With PBEsol, we obtain for PdNiSi [P-62m] (+1.5% uniaxial strain along [0001]) a volume of 12.3 Å³/atom. Calculations on ZnIn6SiN8 [Pm] with MACE-MPA-0+D3(BJ) (machine-learned potential) yield a volume of 14.6 Å³/atom.